Calculated properties

We ran rev-vdW-DF2 on HfZr3O8 (space group P-4m2) (+1.6% biaxial strain in the (001) plane) and found that its electron effective mass is 0.83 m₀.
We ran PBE on Ti4Nb3Al9 (space group P4/mmm) (-3% biaxial strain in the (001) plane, other dimensions held) and found that its D(E) averaged from about 0.4 eV below to about 0.4 eV above E_F is 0.602 states/eV per atom.
When ordered NbGe0.5Sn0.5 (space group P-6m2) is calculated with PBE, the D(E) averaged from about 0.2 eV below to about 0.2 eV above E_F is 0.656 states/eV per atom and the average Fermi velocity is 3.406 10⁵ m/s.
We ran PBE on Cu2NiSe3 (space group P-6m2) (P = 6 GPa) and found that its a-axis length is 3.913 Å, its cell parameter along the c axis is 16.81 Å, its D_calc is 6.296 g/cm³, its mean NN distance is 2.315 Å, its minimum first-shell distance around Se is 2.259 Å and its longest center-to-vertex distance in the Se coordination polyhedron is 2.423 Å.
We ran PET-OMAD-S (machine-learned potential) on Ru2CTe (space group Pmn21) (under biaxial strain of +1.6% in the (001) plane) and found that its elastic strain energy is 5.263 meV/atom and its average in-plane stress (tensile positive) is 3.656 GPa.
When V2NbN3 (space group P-6) (under biaxial strain of +1.5% in the (0001) plane) is calculated with PET-OMAD-S (machine-learned potential), the elastic strain energy is 8.177 meV/atom and the average in-plane stress (tensile positive) is 8.776 GPa.
When Ti2VMoN2 (space group Imm2) (uniaxial [010] strain of +2%) is calculated with r2SCAN, the longest center-to-vertex distance in the Ti coordination polyhedron is 2.169 Å and the mean lateral strain ε_lat is -0.565 %.
When MgZn5O6 (space group P3m1) (+1.5% uniaxial strain along [1-100]) is calculated with PBEsol, the average volume per atom is 12 Å^3/atom.
When SrGe2SiS5 (space group Cm) is calculated with PBE, the average volume per atom is 23 Å^3/atom.
When Mn2FeO3 (space group P-3m1) is calculated with revPBE, the D(E) averaged from about 0.4 eV below to about 0.4 eV above E_F is 0.367 states/eV per atom and the maximum site-projected spin moment is 4.330 Bohr magnetons.
We ran PBE on PdMg2 (space group Fm-3m) and found that its lowest zone-center optical phonon frequency (negative if imaginary) is 186.0 1/cm.
We ran GLLB-SC on HfZr2O6 (space group P-3m1) and found that its calculated minimum vertical band gap is 6.342 eV.
When ordered GaSe0.625S0.375 (space group P3m1) is calculated with MACE-MPA-0+D3(BJ) (machine-learned potential), the lowest zone-center optical phonon frequency (negative if imaginary) is 14.75 1/cm.
We ran r2SCANh on ScLiSTe (space group Pmm2) and found that its calculated electronic band gap is 0.7 eV.
When ordered Mg0.5Zn0.5Se (space group P3m1) (under biaxial strain of +1.6% in the (0001) plane) is calculated with PET-MAD-S 1.6 (machine-learned potential), the elastic strain energy is 3.772 meV/atom and the average in-plane stress (tensile positive) is 1.505 GPa.
When CoNi2B3 (space group Amm2) is calculated with SevenNet-l3i5 (machine-learned potential), the polycrystalline shear modulus in the Voigt-Reuss-Hill approximation is 81.74 GPa and the Hill-averaged Young's modulus is 223.2 GPa.